When parallel bilayer WSe2 on the sliding pathway with initial state AbA BcB and final state AbA CaC (anion sites in capitals, lowest plane first, at a biaxial strain of +4%) is calculated with DFT (LDA) (remark: not checked against measurements), the fixed lattice constant (a = (1 + ε)a_monolayer at the applied strain ε) is 3.383 Å, the change in the electrostatic potential step (top vacuum minus bottom vacuum) is 172.9 mV, the magnitude of ΔP_2D/2 on switching (out-of-plane dipole per unit area) is 0.765 pC/m, the sliding energy barrier is 22.33 meV per unit cell, the lateral sliding barrier divided by the in-plane cell area is 2.254 meV/Å² and the τ_max for interlayer sliding is 591 MPa. When 4L MoS2 in the AbA/CaC/AcA/CbC configuration (site order: bottom to top, uppercase = anion) is calculated with rev-vdW-DF2 (remark: not checked against measurements), the a (fixed at the monolayer value) is 3.163 Å, the interlayer binding energy per unit area per interface is 22.68 meV/Å², the electrostatic potential offset between vacuum plateaus (top minus bottom) is 0.0 mV and the out-of-plane 2D polarization (positive upward) is 0.000 pC/m. When a 5-layer stack of BN in Ab Ca Ab Ba Ac stacking (sites lettered from the bottom, anions in capitals) is calculated with optB86b-vdW (remark: not checked against measurements), the a (fixed at the monolayer value) is 2.510 Å, the interlayer binding energy per unit area per interface is 25.50 meV/Å², the electrostatic potential offset between vacuum plateaus (top minus bottom) is 147.5 mV and the out-of-plane 2D polarization (positive upward) is 1.306 pC/m. When an 8-layer stack of WS2 in AbA BcB CaC AbA BcB CaC AbA BcB stacking (sites lettered from the bottom, anions in capitals) is calculated with DFT (LDA) (remark: not checked against measurements), the a (fixed at the monolayer value) is 3.131 Å, the electrostatic potential offset between vacuum plateaus (top minus bottom) is -555.6 mV and the out-of-plane 2D polarization (positive upward) is -4.919 pC/m.